Computed values

Compound	System	Method	Result
transition state for gas-phase ligand exchange between In(CH₃)₃ and TiCl₄ to give In(CH₃)₂Cl and Ti(CH₃)Cl₃	singlet PES	ωB97X-D3(BJ)	breaking indium–carbon bond distance 2.19 angstrom; breaking-bond In-C MBO 0.86; breaking titanium–chlorine bond distance 2.23 angstrom; breaking-bond Ti-Cl MBO 0.99; r(In–Cl) for the bond being formed 2.75 angstrom; Mayer bond order of the developing indium–chlorine bond 0.19
gas-phase insertion reaction of SiHCl with In(CH₃)₃ giving In(SiHClCH₃)(CH₃)₂	-	ωB97X-D3(BJ)	In–C interatomic distance for the bond that reacts in the first reactant 2.15 angstrom; Mayer bond index for the In-C bond that reacts in the first reactant 1.03; Hirshfeld charge of In in the first reactant 0.60 e